Simulation summary

According to r2SCAN+rVV10, TaHf3P4 (P3m1, trigonal) has an atomic volume of 17.3 Å³ per atom.

According to mBJ, Hg2ZnSeTe2 (Imm2) (at 1.5 GPa) has a theoretical smallest valence-to-conduction band gap at the same k-point of 0.509 eV.